At the r2SCAN meta-GGA level, PbEuF7 [P21] shows a volume of 16.2 Å³ per atom.

According to r2SCAN meta-GGA, VNiRhZn [P4mm] has a wavelength (dip in reflectance) of 450 nm and a reflectance (dip in reflectance) of 50 %.